Compound & Symmetry & System & Functional & Remark & Electron work function [eV] \\
\hline
Y-Ir-Pd compound Y4Ir2Pd & R-3m, #166 & (10-11) face, 8.2 Å film & vdW-DF-C09 & - & 2.1 \\
TaWS3Te & - & Bi substituting for Te in a sheet, 1 in 6 & PBEsol & doubtful & 5.7 \\
Sc2C (scandium carbide) & P-3m1, #164 & (10-10) face, 11.4 Å film & LDA & - & 2.0 \\
Fe-Sn compound FeSn4 & P4/mcc, #124 & (101) face, 6.4 Å film & HSE06 & doubtful & 4.2 \\
Ba-Cu-Ga compound BaCuGa3 & I4mm, #107 & (100) face, 4.4 Å film & r²SCAN+D3(BJ)-ATM & - & 3.3 \\
Mn-Fe compound Mn2Fe & C2/m, #12 & (100) face, 8.6 Å film & r²SCAN & doubtful & 4.0 \\
W-Au compound WAu & Pm-3m, #221 & (110) face, 13.6 Å film & r²SCAN & - & 5.0 \\
Mg-Ir-Rh compound Mg6Ir2Rh & - & (0001) film, about 8 Å thick (on the ordered crystal's own axes), with Ag for the outermost Mg & optB88-vdW & - & 4.4 \\
Au-Cu-In compound Au6CuIn2 & P4_2/mnm, #136 & (100) face, 8.8 Å film & HSE06 & doubtful & 4.4 \\
Ti-Ru compound Ti3Ru & P4/mmm, #123 & (110) face, 8.6 Å film & WC & - & 3.6 \\
Sc3Ga & - & (10-10) film, about 11 Å thick, with Mg for the outermost Sc & HSE12s & - & 3.4 \\
Sc2FeC2 (scandium iron carbide) & C2/m, #12 & (001) face, 10.8 Å film & HSE06 & doubtful & 3.1 \\
WTi2O6 & - & (10-10) film, about 13 Å thick (on the ordered crystal's own axes) & LDA+U & - & 3.8 \\
Pt-Pd compound Pt2Pd & I4/mmm, #139 & (110) face, 9.8 Å film & r²SCAN+D3(BJ)-ATM & - & 5.5 \\
Ti4Fe5Ga & P4/mmm & (110) surface, 8.2 Å film & r²SCAN & doubtful & 4.5 \\
Mg-La-Sc-Pd compound MgLaSc2Pd4 & R-3m, #166 & (11-20) face, 11.4 Å film & BEEF-vdW & - & 3.7 \\
LaIrAs2 & R-3m & (11-20) surface, 6.1 Å film & PBEsol & - & 3.7 \\
ZrAuIn & P63mc & (11-20) surface, 4.6 Å film & PBEsol & - & 4.4 \\
Mg2In7 & P-31m & (0001) surface, 21.9 Å film & BEEF-vdW & doubtful: the k-mesh, or the interpolation on it, may be too coarse & 4.1 \\
Ti2WNi & P4/mmm & (110) surface, 8.8 Å film & LDA & - & 4.2 \\
Nb-W-Mo compound NbWMo2 & Immm, #71 & (100) face, 11.1 Å film & HSE06 & - & 4.0 \\
Mn-Co-Ni compound Mn4Co3Ni & P4/mmm, #123 & (110) face, 6.0 Å film & PBEsol & - & 4.8 \\
Ba-Pd-In-Al compound BaPd2InAl & P4/nmm, #129 & (100) face, 9.1 Å film & WC & - & 3.0 \\
HfTaS2Se2 & Cm, #8 & sheet, 2 layers & r²SCAN+D3(BJ) & doubtful & 5.0 \\